Simulation summary

Formula & Symmetry & Case & Functional & Remark & Result \\
\hline
GaAl2P3 & P3m1, #156 & under 1.5 GPa pressure & HSE06 & - & calculated minimum vertical band gap 3.136 eV \\
ZnAsS3 & C2/m, #12 & - & rVV10 & without LO-TO splitting & highest optical phonon frequency at Γ 384 cm⁻¹ \\
Ba2Au3Ga & Pmm2, #25 & - & HSE06 & without LO-TO splitting & highest optical phonon frequency at Γ 169 cm⁻¹ \\
ScInZr2C4 & Cmmm, #65 & - & r2SCAN & - & electrical resistivity at 300 K 36 uOhm cm \\
RuCoAl & Cmcm, #63 & (001)-plane biaxial strain: +0.8% & r2SCAN & - & near-Fermi-level density of states (DOS, window half-width ≈ 0.2 eV) 0.614 states/eV per atom; near-EF spin polarization -43.80 %; maximum atom-resolved spin moment 2.120 Bohr magnetons; E(ε) − E(0) 1.794 meV atom⁻¹; average in-plane stress (tensile positive) 2.871 GPa \\
CsMg4PAs2 & P4/mmm & -2% biaxial strain in the (100) plane & DD-PBE0 & - & calculated minimum vertical band gap 2.028 eV \\
Ti2TaCN2 & Imm2, #44 & - & r2SCAN & - & E_f -1.5 eV per atom \\
InGaN2 & P3m1, #156 & -1% uniaxial strain parallel to [0001] & GFN1-xTB (tight binding) & - & lowest ω_opt(Γ) (< 0 if imaginary) 77.84 cm⁻¹ \\
In3GaAl2P2As4 & P1, #1 & - & LDA & - & hole effective mass (harmonic mean over directions) 0.139 m_e; alloy formation enthalpy from the Cm parent compounds Ga2AlPAs2 and In2AlPAs2 4.104 meV atom⁻¹ \\
TiCu3S4 & I-42m, #121 & - & PET-MAD-S 1.6 (machine-learned potential) & - & average volume per atom 18 A^3/atom \\
indium(III) arsenate (InAsO4) & Cmmm, #65 & - & vdW-DF3-opt1 & doubtful: the gap is so narrow that the bands may be crossed or inverted & calculated minimum vertical band gap 0.069 eV \\
La2TlO4F & C2/m & - & PBEsol & - & calculated density 8.081 g cm⁻³; average nearest-neighbor distance 2.350 angstrom; cell parameter a 10.64 angstrom; lattice constant b 3.514 angstrom; cell length c 6.747 angstrom; β angle of the conventional unit cell 112.9 degrees \\